First-principles data

[PET-MAD-S 1.6 (machine-learned potential)] Sc5Nb2O12 (C2/m), -1.5% biaxial strain in the (100) plane: lowest optical phonon frequency at Γ (imaginary shown as negative) = 105.0 cm^-1
[HSE06 hybrid DFT] SrCa2SSe2 (Immm, No. 71) (remark: without LO-TO splitting): highest optical phonon frequency at Γ = 220 cm^-1
[BEEF-vdW] 3R-MoS2, +1.5% [11-20] uniaxial strain: computed smallest direct gap = 1.588 eV
[PET-MAD-S 1.6 (machine-learned potential)] MgAu2ZnSn (P3m1, No. 156): enthalpy of formation = -0.28 eV/atom